| formula | space group | system | theory | remark | result |
|---|---|---|---|---|---|
| VTaCSe2 | P3m1 | biaxial ε_∥ = -0.75%, (11-20) plane | r²SCAN+D3(BJ) | - | length of lattice vector a 3.208 Å; unit cell dimension c 8.803 Å; density 8.465 g/cm3; average distance from each atom to its closest neighbor 2.300 Å; minimum first-shell distance around Se 2.493 Å; distance from Se to its farthest first-shell neighbor 2.593 Å |
| Cu7Al intermetallic | P-6m2 | - | r²SCAN | - | basal-plane resistivity due to electron-phonon scattering at 300 K 4.072 μΩ·cm; ρ_c (phonon-limited, 300 K) 3.040 μΩ·cm; dimensionless electron–phonon coupling λ_el-ph 0.185; mean free path l_e of conduction electrons at 300 K 25.90 nm |
| Pt5Cu intermetallic | P4/mmm | - | r²SCAN | - | product of resistivity and electron mean free path along the c direction 7.223 10⁻¹⁶ Ω m² |
| Hf3C2N | P-3m1 | - | MACE-MPA-0 (machine-learned potential) | without LO-TO splitting | highest optical phonon frequency at Γ 576 cm-1 |
| CsNaMg2As2 (cesium sodium magnesium arsenide) | P4mm | - | GGA-PBEsol | - | single-crystal elastic constant C13 11.87 GPa; single-crystal elastic constant C33 24.86 GPa; single-crystal elastic constant C44 4.81 GPa; ν_VRH 0.276; longitudinal wave speed c_L in a polycrystal 3.257 km/s; polycrystalline shear wave velocity 1.813 km/s |
| Rb4AuICl2 | P2/m | - | r²SCAN+SOC | - | average volume per atom 41.1 Å^3/atom |
| LaAuGa2 intermetallic | R-3m | biaxial ε_∥ = +1.5%, (0001) plane | r²SCAN | - | length of lattice vector a 4.420 Å; unit cell dimension c 15.97 Å; density 8.759 g/cm3; average distance from each atom to its closest neighbor 2.794 Å; minimum first-shell distance around Ga 2.668 Å; distance from Ga to its farthest first-shell neighbor 3.439 Å |
| AlSe (aluminum selenide) | P6_3/mmc | - | r²SCAN-L | doubtful: it includes the strain energy of another functional's geometry | E − E(R3m) 439.1 meV/atom |
| Y2RuCo3 intermetallic | R-3m | - | MACE-MPA-0 (machine-learned potential) | - | compression modulus 112 GPa |
| Zn6TiO8 (zinc titanium oxide) | Fm-3m | ε_[111] = -0.75%, uniaxial | PET-OMat-S (machine-learned potential) | - | total energy per atom referenced to zero strain 0.343 meV/atom; applied uniaxial stress (σ > 0 for tension) -1.313 GPa |
| ZnIn3AsSe4 | P1 | - | SCAN+rVV10 | - | average volume per atom 27.2 Å^3/atom |
| cubic elpasolite Cs2KInCl6 | - | - | r²SCAN0 | - | average volume per atom 32.7 Å^3/atom |